First-principles data

compound; space group; method; mean atomic volume [Å³/atom]
Ni2(AsO4)F; Cc; r²SCAN+U; 11.4
TlGeTe2; I4/mcm; r²SCAN+rVV10; 30.8
CaPt2SnO6; P2/m; HSE06; 12.2
Mn2HF3; P4_2/m; r²SCAN+U; 12.3